* Hf2GeTe2 (space group R-3m): r2SCAN phonon-limited resistivity along the most conductive direction at 300 K 17.71 μΩ-cm, ρ_max/ρ_min over crystal directions 3.61, phonon contribution to the resistivity at 77 K (Ziman formula, r2SCAN meta-GGA) 3.98 μΩ-cm, r2SCAN relative temperature coefficient of the electron-phonon resistivity, d(ln ρ)/dT, at 300 K 0.36 % per K, Drude relaxation time at 300 K (r2SCAN) 16.3 fs, ħω_p (r²SCAN) 3.59 eV